Crystal; Symmetry; Case; Theory; Result; expt.
zinc-blende InP; F-43m; -; PBEsol; "shear modulus (Hill average) 32.43 GPa; Young's modulus (Hill average) 83.84 GPa; elastic constant C11 95.33 GPa; elastic constant C12 53.41 GPa; elastic constant C44 43.45 GPa; Poisson's ratio (Hill average) 0.293"; shear modulus 33 GPa, Young's modulus 95 GPa (polycrystal), C11 101.1 GPa (zincblende, 300 K), C12 57.6 GPa (single crystal, 298 K), C44 46 GPa (cubic ZnS structure), Poisson's ratio 0.369 (zincblende, single crystal, 300 K, stress and transverse strain within {111} plane, from measured elastic constants, ultrasonic wave velocities)
Ta3InC; Pm-3m; -; PET-OMAD-S (machine-learned potential); "shear modulus (Hill average) 57.49 GPa; Young's modulus (Hill average) 157.5 GPa; elastic constant C11 329.1 GPa; elastic constant C12 138.2 GPa; elastic constant C44 40.44 GPa; Poisson's ratio (Hill average) 0.370"; -
geikielite (magnesium titanate); R-3; at 2.5 GPa; PBEsol; "shear modulus (Hill average) 92.19 GPa; Young's modulus (Hill average) 237.2 GPa; elastic constant C11 344.5 GPa; elastic constant C12 154.9 GPa; elastic constant C13 102.8 GPa"; -
KAsS2; R-3m; -; PBEsol; "shear modulus (Hill average) 31.71 GPa; Young's modulus (Hill average) 78.51 GPa; elastic constant C11 98.24 GPa; elastic constant C12 21.26 GPa; elastic constant C13 29.96 GPa"; -
hexagonal close-packed rhenium; -; -; PET-OMAD-S (machine-learned potential); "shear modulus (Hill average) 131.1 GPa; Young's modulus (Hill average) 347.5 GPa; elastic constant C11 509.0 GPa; elastic constant C12 254.5 GPa; elastic constant C13 237.7 GPa; elastic constant C33 502.4 GPa"; shear modulus 180 GPa (polycrystal), Young's modulus 482.7 GPa, C11 618.2 GPa (hexagonal, single crystal, 298 K), C12 275.3 GPa (hexagonal, single crystal, 298 K), C13 206 GPa (single crystal, 298 K), C33 683 GPa (hexagonal, single crystal, 298 K)
cubic NiCu2In; F-43m; -; MACE-MPA-0 (machine-learned potential); "shear modulus (Hill average) 25.29 GPa; Young's modulus (Hill average) 71.10 GPa; elastic constant C11 128.8 GPa; elastic constant C12 124.2 GPa; elastic constant C44 73.62 GPa; Poisson's ratio (Hill average) 0.406"; -
monoclinic NbAs2 (niobium diarsenide); C2/m; -; PBEsol; "shear modulus (Hill average) 97.63 GPa; Young's modulus (Hill average) 237.4 GPa; Poisson's ratio (Hill average) 0.216; longitudinal speed of sound in a polycrystal 5.960 km/s; transverse speed of sound in a polycrystal 3.588 km/s; elastic Debye temperature 453.1 K"; -
tetragonal TaAs (tantalum arsenide); I41md; -; PBEsol; "shear modulus (Hill average) 99.78 GPa; Young's modulus (Hill average) 255.0 GPa; elastic constant C11 308.1 GPa; elastic constant C12 168.7 GPa; elastic constant C13 132.5 GPa; elastic constant C33 255.9 GPa"; -